Task: estimate the r²SCAN result for Fe5Ga3C [P63/mcm].
Answer: E<sub>f</sub> 0.07 eV/atom

Q: What does HSE06 give for CaHfB<sub>2</sub>O<sub>6</sub> [R-3]?
A: The E<sub>f</sub> is -3.08 eV/atom.

Task: estimate the r²SCAN result for Mo<sub>14</sub>Ba<sub>4</sub>N<sub>21</sub> [P-6].
Answer: E<sub>f</sub> -0.76 eV/atom

Q: What does r²SCAN give for Mo<sub>4</sub>TiHf<sub>12</sub>Sc<sub>7</sub>N<sub>24</sub>H [P1] (NM calculation)?
A: The E<sub>f</sub> is -1.74 eV/atom.